First-principles data

We ran vdW-DF3-opt1 on A15 trimolybdenum silicide in Pm-3n and found that its formation enthalpy is -0.32 eV/atom. In the lab, it shows a formation enthalpy of -117 kJ/mol (298 K).
When ErPS4 in I41/amd is calculated with DFT-r2SCAN, the highest spin magnetic moment among all atomic sites is 2.803 μB.
When Ti2Ni3CuGa2 in P3m1 is calculated with PET-OMat-S (machine-learned potential), the isotropic shear modulus μ (Hill approximation) is 56.33 GPa, the VRH-averaged elastic modulus E is 149.7 GPa, the elastic stiffness c11 is 240.5 GPa, the elastic stiffness c12 is 116.7 GPa, the elastic stiffness c13 is 89.56 GPa and the elastic stiffness c33 is 240.4 GPa.
When LaNiCuSi2 in P4/nmm is calculated with DFT-PBEsol, the electronic DOS in a window of about ±0.4 eV centered on the Fermi energy is 0.419 states/eV per atom.
We ran SCAN on the Ti-Nb-Co-Cu compound TiNbCo2Cu2 in P-3m1 and found that its electronic DOS in a window of about ±0.4 eV centered on the Fermi energy is 0.908 states/eV per atom.
When the Mg-Zr-Co-Ni compound MgZrCo2Ni2 in Imm2 (m/n superlattice, m = 1, n = 1) is calculated with DFT-r2SCAN, the magnetization M is 0.44 μ_B/atom.
When the Ta-Rh-Cu-Ni compound TaRhCuNi3 in R3m is calculated with OFR2 (remark: doubtful: it includes the strain energy of another functional's geometry), the formation enthalpy is -0.25 eV/atom.
When the Cr-W-Ni compound CrWNi6 in P4/mmm (m/n superlattice, m = 1, n = 1) is calculated with PET-OMat-S (machine-learned potential), the bulk modulus B is 209 GPa.